Calculated properties

[transition-state theory on RPBE//r²SCAN+rVV10] hydroxylated α-cristobalite SiO2(101) (single silanols, 4.9 OH/nm²), reaction O-Si(OH)(OEt)2* + H2O → O-Si(OH)2(OEt)* + EtOH (co-reactant's ligand exchange; following O-H* + Si(OEt)4 → O-Si(OEt)3* + EtOH and then O-Si(OEt)3* + H2O → O-Si(OH)(OEt)2* + EtOH; the grafted Si is bonded to one O of the surface), computational cell spanning 1.63 nm^2 (remark: r2SCAN+rVV10 missed its lab check on barriers; a higher saddle may lie on the way): base-10 logarithm of the forward reaction rate constant (s⁻¹) from the adsorbed complex at 300 °C = 0.9
[DD-PBE0 on HSE06 geometries] monoclinic zirconium(IV) oxide in P2_1/c, Al_Zr-Ga_Zr, charge -1, spin 1/2, about C1 symmetry, nucleus: Al with 6 O at 1.88 to 2.04 Å, part of the defect, 1.94 Å from the atom with the most spin (remark: this charge is never the stable one): quadrupole coupling constant CQ(²⁷Al) = 3.84 MHz, ∫(ρ↑ − ρ↓) dV over the atom's Voronoi cell = -0.008 electrons
[r²SCAN with semicore states] a-InZnO (In:Zn = 1:2), O atom (bonded to 1 In and 3 Zn at 1.95 to 2.12 Å), quenched, defect-free, sample ID 3 (remark: such values missed their lab check; a learned potential made the glass): electric quadrupole coupling constant C_Q of the O-17 nucleus = -2.16 MHz
[ωB97M-V//ωB97X-D3(BJ)] gas-phase dissociation RhCp(vtms)⁺ → RhCp⁺ + SiMe3(vinyl), vtms: vinyltrimethylsilane (remark: not checked against measurements): fragmentation energy at 0 K = 2.40 eV
[r²SCAN+rVV10] single Ag adatom at a close-packed step of V(110) (remark: this method missed its lab check on metal adatoms): adsorption energy at the step foot, relative to the free atom (negative = bound) = -3.443 eV
[r²SCAN on HSE06 geometries] gallium mononitride, Nb_Ga, charge +1, spin 1/2, about C1 symmetry, nucleus: Ga with 4 N at 1.93 to 1.98 Å, 3.16 Å from the atom with the most spin: ⁶⁹Ga quadrupole coupling constant = 15.2 MHz, ∫(ρ↑ − ρ↓) dV over the atom's Voronoi cell = 0.008 electrons
[RPBE//rev-vdW-DF2] TiCpCl3 adsorbed on Si/Ti-terminated Ti5Si3(0001) (remark: the same calculation in rev-vdW-DF2 missed its lab check; the program warned about an electronic state): adsorbate binding energy (negative = attractive) = -1.03 eV, formation energy relative to Ti(s), CH4(g), HCl(g) and H2(g) = 1.06 eV
[r²SCAN+rVV10] ZrO2 (polar orthorhombic Pca2₁) doped with Y on 12.5% of the cation sublattice and charge-balanced by vacancies on 3.12% of O sites, (001) layer biaxially strained by 0%, one Zr28Y4O62 quasirandom cell, no configurational averaging (remark: a more distorted form of the stress-free polar phase is lower): mean Bader charge on Y atoms = 2.26 e, mean Bader charge on Zr atoms = 2.68 e, mean Bader charge on O atoms = -1.36 e
[TASK on r²SCAN+rVV10 geometries] 2H-MoTe2 (space group P63/mmc) with Ti replacing 4.17% of the Mo atoms (5.4×10²⁰ cm⁻³), bulk, supercell with neutral dopants, fixed undoped r2SCAN+rVV10 lattice, Wyckoff site symmetry mm2, spin-orbit coupling omitted (remark: not checked against measurements; another form is close in energy, and other methods may prefer it): magnetic moment per dopant atom = 2 μ_B, atom-resolved magnetic moment M(Ti) = 0.22 μ_B, magnetic moment on the nearest neighbors of Ti = -0.18 μ_B
[rev-vdW-DF2] bare β-Ga2O3(010), band of the antisymmetric N-C stretch of CH3 bonded to N (mixed with the skeletal bend at Ga bonded to N and three O; one mode per cell) at the reacting site after the step SiMe3(NMe2) → SiMe3* + NMe2*, 1.4 nm² cell (remark: not checked against measurements; the product may have lower forms): IR band intensity per simulation cell (electric field along the surface normal) = 0.1 km/mol
[transition-state theory with Eckart tunneling on ωB97M-V//ωB97X-D3(BJ)] Al(CH3O)(CH3)2 + CH3OH → Al(CH3O)2(CH3) + CH4 (gas-phase protonolysis) (remark: this method missed its lab check on rates; overstated, as the saddle lies below the reactants): common logarithm of the limiting high-pressure reaction probability per collision at 100 °C = -3.7, common logarithm of the limiting high-pressure reaction probability per collision at 200 °C = -4.1, common logarithm of the limiting high-pressure reaction probability per collision at 300 °C = -4.3, common logarithm of the limiting high-pressure reaction probability per collision at 400 °C = -4.4
[HSE06] germanium, Va_Ge-Li_i, total magnetic moment 2 μB for q = -1 and 1 μB for q = -2 (remark: the spin is unsure; less sure for a partly filled level; depends on the cell's size; such energies were too low in their lab check): Eem^vert (e⁻ capture, initial q = -1) = 0.46 eV, vertical optical transition energy for electron ionization at q = -2 = 0.56 eV, vertical transition energy for radiative hole capture, initial charge state -2 = 0.24 eV, vertical photoionisation energy for hole release from charge state -1 = 0.33 eV
[r2SCAN] a-InGaO (In:Ga = 2:1), In atom (with a share of the trapped electrons; neighbours O at 2.05, 2.20, 2.28 and 2.52 Å; nearest metal In at 2.97 Å; 1.61 Å from the defect) at an O vacancy with one H 4.1 Å away (charge -1; as H on metal; the missing O was bonded to 1 In and 2 Ga; the metals nearest to the vacant site are In at 1.6 Å, In at 1.6 Å, In at 2.9 Å, In at 3.2 Å and Ga at 3.5 Å) (remark: a learned potential made the glass; metals trap two of the electrons, and in HSE06 such forms are almost never as stable as charge +1): increase in s-electron count within the atomic sphere relative to the same atom without the defect = 0.12
[r²SCAN ΔSCF] amorphous InGaZnO_x (In/Ga/Zn molar ratio 2/1/3), O atom (neighbours Zn at 1.98 Å (which has 4 O), Ga at 2.05 Å (4 O), In at 2.12 Å (6 O), Zn at 2.13 Å (5 O); 2.41 Å from the defect) at interstitial H (charge -1; as H on metal; nearest metals Ga at 1.6 Å, In at 1.9 Å, Zn at 2.7 Å, Zn at 3.0 Å and Ga at 3.2 Å) (remark: not checked against measurements; a learned potential made the glass; usually not the lowest form at this charge; without the cell's charged background, about 0.2 eV higher per unit of positive charge): XPS chemical shift ΔEb of the O 1s level relative to its mean in the defect-free film = -0.78 eV
[transition-state theory on CCSD(T)//PBE0-D3(BJ)] gas-phase reaction GaH2Me → GaH + CH4 (remark: not checked against measurements): log10 of the high-pressure-limit rate constant in s⁻¹ at 200 °C = -15.6, log10 of the high-pressure-limit rate constant in s⁻¹ at 300 °C = -10.4, log10 of the high-pressure-limit rate constant in s⁻¹ at 400 °C = -6.8
[r²SCAN+rVV10] Ta(NMe2)5 adsorbed on fluorinated rutile SnO2(110), with 4.7 terminal F and 4.7 bridging F per nm², undissociated, 0.78 molecules/nm² (remark: the gap nearly closes, so it's sensitive to the cell and method): shortest nonbonded H···F distance between adsorbate H and surface F = 2.27 Å, largest Ta-N bond length change upon adsorption = 0.096 Å, largest C-N bond length change upon adsorption = 0.015 Å, largest C-H bond length change upon adsorption = -0.010 Å